First-principles data

According to r2SCAN+U+rVV10, TlNiFe2Cl8 in Cm has a net spin moment of 0.58 μ_B/atom.
According to r2SCAN+rVV10, La₅Sb₂ in C2/c, monoclinic has a net spin moment of 0.00 μ_B/atom.
According to DFT-r2SCAN, MnNi₄Pt₄ in I4/mmm, tetragonal has a net spin moment of 0.91 μ_B/atom.
According to DFT-r2SCAN, Zr₂Co₃Sn in P6₃/mmc, hexagonal has a net spin moment of 0.00 μ_B/atom.